Task: estimate the rev-vdW-DF2//r²SCAN+rVV10 result for the reaction SnH4(g) → SnH3* + H* (dissociative adsorption; SnH3 goes to the Si adatom and H to the Si rest atom) at an adatom and the nearest rest atom (bare Si and bare Si) on clean Si(111)-2×2 with adatoms (1.54 nm² cell) (remark: not checked against measurements; other bonds change too; the product isn't quite the equation's).
Answer: product energy referenced to the separated reactants -1.15 eV

Q: What does scalar-relativistic CCSD(T) give for the Tc–Sn pair (neutral atoms, isolated) (lowest-energy state found, classical scattering from the repulsive branch, as a function of c.m. collision energy) (remark: not checked against measurements; less sure, as one determinant describes the pair poorly)?
A: The σm at 100 eV is 5.33 Å².

Q: What does LAK on r²SCAN geometries give for an In atom (bonded to 4 O; 3.01 Å from the defect) at interstitial H (charge +1; as a hydroxyl; nearest metals Ga at 2.4 Å, In at 2.6 Å, In at 2.6 Å, Zn at 2.7 Å and In at 2.8 Å) in a-InGaZnO (In:Ga:Zn = 3:1:2) (remark: such values missed their lab check, which had only other elements; a learned potential made the glass)?
A: The QCC C_Q for In-115 is 218 MHz.

Task: estimate the rev-vdW-DF2 result for the elementary step CH2C* + * → CH2* + C* on Ru(10-15) (remark: this method missed its lab check).
Answer: Ea from the adsorbed reactant 1.29 eV

Task: estimate the scalar-relativistic r²SCAN result for the Cu–Re pair (neutral atoms, isolated) (lowest-energy state found, separate α and β spatial orbitals).
Answer: number of spin-up minus spin-down electrons with the atoms 1.5 Å apart 4, number of spin-up minus spin-down electrons with the atoms 1.6 Å apart 4, number of spin-up minus spin-down electrons with the atoms 1.8 Å apart 6, number of spin-up minus spin-down electrons with the atoms 2 Å apart 6 and number of spin-up minus spin-down electrons with the atoms 2.2 Å apart 6

Task: estimate the harmonic transition-state theory on r²SCAN+rVV10//rev-vdW-DF2 result for the elementary step C2H6* + * → C2H5* + H* on NbSi2(10-12) with Si termination (remark: the same calculation in rev-vdW-DF2 missed its lab check on barriers).
Answer: log10(kf/s⁻¹) at 200 °C 0.6, log10(kf/s⁻¹) at 300 °C 2.4, log10(kf/s⁻¹) at 400 °C 3.6, log10(k_rev/s⁻¹) at 300 °C, per site at unit coverages -1.3 and log10 of the reactive sticking coefficient at 300 °C -9.7

Q: What does ωB97M-V//ωB97X-D3(BJ) give for gaseous MoCl(NEtMe) (name: chloro(ethylmethylamido)molybdenum) (remark: not checked against measurements; a ground state's spin is unsure)?
A: The EA_ad is 1.07 eV.

Task: estimate the PBEsol on r²SCAN geometries result for aluminum at the boron position in zirconium diboride (P6/mmm, hexagonal) (rich limits from the elemental reference phases or the onset of spontaneous vacancy formation, neglecting secondary compound phases) (remark: not checked against measurements; may not be converged with the cell's size).
Answer: defect formation energy of dissolved Al, Zr-rich chemical potentials, bulk Al reference 1.86 eV and defect formation energy of dissolved Al, B-rich chemical potentials, bulk Al reference 3.48 eV